Simulation summary

Measurements on CsBr (Pm-3m) find a refractive index of 1.67 (at 3000 nm). Within DFT (r2SCAN), B2 CsBr (remark: of the electrons alone, at long wavelengths) is found to have a refractive index of 1.69 and a birefringence of 0.000. As measured, LiFePO4 (Pnma) has a refractive index of 1.7 (triphylite, at 589 nm, middle principal value) and a size of the birefringence of 0.007 (triphylite, at 589 nm). Within DFT (PBEsol), LiFePO4 (Pnma) (on the r2SCAN+U structure) (remark: on the structure from r²SCAN+U, of the electrons alone, at long wavelengths) is found to have a refractive index of 2.07 and a birefringence of 0.187. As measured, SrCl2 (Fm-3m) has a refractive index of 1.6. Within DFT (PBEsol), cubic SrCl2 (remark: of the electrons alone, at long wavelengths) is found to have a refractive index of 1.74 and a birefringence of 0.000. As measured, ZnSe (F-43m) has a refractive index of 2.6 (cubic, single crystal, at 633 nm). Within DFT (PBEsol), zincblende ZnSe (remark: of the electrons alone, at long wavelengths) is found to have a refractive index of 2.73 and a birefringence of 0.000. Within r²SCAN with spin-orbit coupling, by independent particles and with the shift to HSE06's gap, at long wavelengths, CaTa2O6 (Pnma) (on the r2SCAN structure) is found to have a refractive index of 2.07 and a birefringence of 0.0796. Experiment gives MnMoO4 (C2/m) a refractive index of 2.11 (mean index, strongly birefringent). Within DFT (PBEsol), wolframite-type MnMoO4 (P2/c) (remark: of the electrons alone, at long wavelengths) is found to have a refractive index of 4.50 and a birefringence of 1.19. trigonal BiTeI (P3m1, #156) (geometry optimized at the r²SCAN+rVV10 level) was studied in DFT (r2SCAN) (remark: of the electrons alone, at long wavelengths), where its refractive index equals 3.24 and its birefringence equals 0.767. In the lab, Al2O3 (R-3c) shows a refractive index of 1.76 (corundum, average value) and a size of the birefringence of 0.008 (corundum, single crystal, visible). corundum (Al2O3) (geometry optimized with r2SCAN) was studied in hybrid DFT (HSE06) (remark: on the structure from r²SCAN, of the electrons alone, at long wavelengths), where its refractive index equals 1.75 and its birefringence equals 0.00713. orthorhombic GdFeO3 was studied in revPBE+D3 (remark: of the electrons alone, at long wavelengths), where its refractive index equals 3.33 and its birefringence equals 0.162. Measurements on MgCO3 (R-3c) find a refractive index of 1.634 (calcite type, geometric mean of ordinary (twice) and extraordinary indices) and a size of the birefringence of 0.191 (magnesite, at 589 nm). Within DFT (r2SCAN), magnesite (MgCO3) (R-3c) (on the r2SCAN+rVV10 structure) (remark: of the electrons alone, at long wavelengths) is found to have a refractive index of 1.63 and a birefringence of 0.177. Experiment gives CsCl (Pm-3m) a refractive index of 1.6523 (CsCl type, at 486 nm). Within r²SCAN+D3, α-CsCl (Pm-3m) (remark: of the electrons alone, at long wavelengths) is found to have a refractive index of 1.66 and a birefringence of 0.000. orthorhombic Na2W2O7 (Cmce, #64) (geometry optimized at the r²SCAN+rVV10 level) was studied in DFT (r2SCAN) (remark: of the electrons alone, at long wavelengths), where its refractive index equals 1.77 and its birefringence equals 0.200.